Simulation summary

| formula | system | functional | remark | result |
|---|---|---|---|---|
| reaction of adsorbed Al(CH3)3Cl with adsorbed MoOCl3 to form adsorbed Al(CH3)2Cl and MoO(CH3)Cl3 on Mo(321) | - | r²SCAN+rVV10//rev-vdW-DF2 | this method puts whole depositions too far uphill | ΔEr (each adsorbed species calculated separately) -0.32 eV |
| surface reaction AlCl* + H* = Al* + HCl* on the Al/Rh-terminated (110) facet of RhAl | - | optB88-vdW//rev-vdW-DF2 | this method puts whole depositions too far uphill | ΔEr (each adsorbed species calculated separately) 2.27 eV |
| the reaction Al(CH3CH(CH2)CH3)3F* → Al(CH3CH(CH2)CH3)3* + F* on Al-terminated Al3Ti(110) | - | RPBE//rev-vdW-DF2 | this method puts whole depositions too far uphill | ΔEr (each adsorbed species calculated separately) 0.67 eV |
| MoO(NH2)Cl3* dissociation to MoO(NH2)Cl2* and Cl* on the Mo/N termination of β-Mo2N(001) | - | rev-vdW-DF2 | this method puts whole depositions too far uphill | ΔEr (each adsorbed species calculated separately) -0.85 eV |
| the reaction SiCl(CH3)3* → Si(CH3)3* + Cl* on Cu(111) | - | optB88-vdW//rev-vdW-DF2 | not checked against measurements | ΔEr (each adsorbed species calculated separately) -0.04 eV |
| amorphous TiO2 with 4.1 OH per nm² | reaction O-H* + MoO2Cl2 → O-MoO2Cl* + HCl at a full inhibitor layer of 3-hexyne (bound by hexyne + H* → C6H11*; 2.7 per nm²), 1.46 nm² cell | optB88-vdW//r²SCAN+rVV10 | not checked against measurements; one patch of a glass that a learned potential made | reaction energy before product desorption, relative to the separated reactants -0.59 eV |
| elementary step CH2CH* → C2H2* + H* at the Al/Co-terminated (110) surface of CoAl | - | RPBE//rev-vdW-DF2 | not checked against measurements | ΔEr (each adsorbed species calculated separately) -0.63 eV |
| elementary step RuO(CH2CHCHCH2)* + * → RuO* + CH2CHCHCH2* on Ru(10-15) | - | optB88-vdW//rev-vdW-DF2 | this method puts whole depositions too far uphill; a bond is so stretched that an adsorbate may be little more than its pieces | ΔEr (each adsorbed species calculated separately) -0.61 eV |
| H-elimination step cyclo[CH2CH2CH2CH2CH2]* → cyclo[CH2CH2CH2CH2CH]* + H* on an Rh(111) slab | - | r²SCAN+rVV10//rev-vdW-DF2 | not checked against measurements; the slab's lower magnetic state isn't used | ΔEr (each adsorbed species calculated separately) -0.14 eV |
| amorphous SiO2 with 4.1×10¹⁴ OH/cm² | reaction O-H* + Hf(OtBu)4 → O-Hf(OtBu)3* + tBuOH (Hf(OtBu)4 = tetrakis(tert-butoxo)hafnium) at a full inhibitor layer of butylphosphonic acid (bound by BuPO3H2 + OH* → PC4H10O3* + H2O; 3.4 per nm²), less one molecule per cell,, in-plane cell area 1.45 nm² | HSE06-D3(BJ)//r²SCAN+rVV10 | not checked against measurements; one patch of a glass that a learned potential made; the separated products may be too high; the slab has a lower form | overall reaction energy, separated reactants to separated products 0.38 eV |
| the reaction CH3CH2NHCH3* → CH3CHNHCH3* + H* on Ni/Si-terminated NiSi(111) | - | r²SCAN+rVV10//rev-vdW-DF2 | not checked against measurements | ΔEr (each adsorbed species calculated separately) -0.43 eV |
| reaction C6H6* → cyclo[CCHCHCHCHCH]* + H* on Si-terminated hexagonal MoSi2(10-11) | - | RPBE//rev-vdW-DF2 | not checked against measurements | ΔEr (each adsorbed species calculated separately) -0.19 eV |